a parallel bilayer of GaS on H-MoTe2 with its upper layer shifted 5/6 of the cell's long diagonal from AbA AbbA stacking, sites lettered from the bottom, anions in capitals, strained to a common lattice, AbA BccB is at 1/3 by r2SCAN+rVV10 (remark: not checked against measurements) -> energy relative to AbA BccB stacking 46.94 meV per unit cell, interlayer separation measured between the facing planes of atoms 3.776 Å, electrostatic potential jump from the vacuum below to the vacuum above 31.3 mV
a parallel bilayer of GaSe-type AlS on H-MoTe2 in AbA CaaC stacking, sites lettered from the bottom, anions in capitals, strained to a common lattice by LDA (remark: not checked against measurements) -> energy relative to AbA BccB stacking 11.89 meV per unit cell, interlayer separation measured between the facing planes of atoms 3.296 Å, electrostatic potential jump from the vacuum below to the vacuum above 40.4 mV, interlayer shear mode (SM) frequency for rigid layers 16.5 cm⁻¹, LB mode frequency (rigid-layer approximation) 31.2 cm⁻¹
a bilayer of GaSe-type Ga2SSe (Se-Ga-Ga-S from the bottom) on H-MoTe2 in AbA AbbA stacking, sites lettered from the bottom, anions in capitals, strained to a common lattice by HSE06-D3(BJ) on r2SCAN+rVV10 geometries (remark: not checked against measurements; sensitive to the layer spacing, which this method didn't relax) -> energy relative to AbA BccB stacking 131.47 meV per unit cell